Computed values

Formula, Symmetry, Method, Result
rhombohedral Ba3Gd4O9, "R3, no. 146", r2SCAN, Curie Weiss temperature -8.0 K
monoclinic LiNiPaSe3, "P21/m, no. 11", r2SCAN, formation energy -1.24 eV per atom